Calculated properties

OH-terminated α-cristobalite SiO2(101) with 4.9 single Si-OH groups per nm², band of the bend of NH bonded to C and Hf (mixed with the rock of CH3 bonded to N; the higher in wavenumber of 2 such; one mode per cell) at the reacting site after the step O-HfCl3* + MeNH2 → O-HfCl2(NHMe)* + HCl (earlier: HfCl4 binds at O-H and loses Cl as HCl), 1.6 nm² supercell by rev-vdW-DF2 (remark: not checked against measurements; the product may have lower forms) → infrared intensity (per cell, field normal to the surface) 0.2 km/mol